hexagonal Ti3Ir2Ge3 (P-62m), neutral vacancy on the Ge sublattice, periodic cell with 24 atoms | r2SCAN meta-GGA | mean radial shift ⟨Δr⟩ of the defect's first neighbours (negative if inward) -0.029 Å | max. displacement of host atoms 0.200 Å
orthorhombic Ba5Sb4(001) surface (Cmce), 9.0 Å thick layer | DFT (PBEsol) | CBM depth below vacuum 1.71 eV
ThPt4Ge12 (Im-3), neutral Th interstitial, 34-atom cell | HSE06 hybrid DFT | density of states within about 0.4 eV of the Fermi energy 0.298 states/eV per atom
monoclinic Mo3Al8 (C2/m) | r2SCAN meta-GGA | lattice constant a 9.174 Å | b 3.633 Å | lattice constant c 10.03 Å